First-principles data

## Ru (P6_3/mmc), ordered alloy with gallium at a site fraction x = 1/16 on the ruthenium sublattice, neutral Ru15Ga cell of symmetry P-6m2
r²SCAN results
remark: good to about 1 Å³
volume change per Ga atom (from the pure host): 1.0 Å³